Calculated properties

MoVS2Se2 [P3m1], at 3 GPa; BEEF-vdW; atomic volume: 18.6 Å3/atom
Al$_2$In$_2$PAsSb$_2$ [Fmm2], +1% axial strain in the [100] direction; DFT-HSE06; atomic volume: 28.0 Å3/atom